Ca3ZnCoO6 in C2/c, No. 15
functional: r²SCAN+U
mean onsite force constant of the calcium atoms: 131 N/m
mean onsite force constant of the zinc atoms: 132 N/m
mean onsite force constant of the cobalt atoms: 548 N/m
mean onsite force constant of the oxygen atoms: 172 N/m

germanium monosulfide in P21/m, No. 11, 600 K
functional: r²SCAN+rVV10
median speed of the phonons responsible for heat conduction along the hardest heat-flow direction: 1.4 km/s
median lifetime of heat-carrying phonons along the direction of lowest thermal conductivity: 11 ps